DFT results

r²SCAN run on Sc2CaTe4 in P2/m finished: r2SCAN electronic dielectric constant = 8.73
r²SCAN run on IrSi2 in Fm-3m finished: calculated energy band gap = 0.00 eV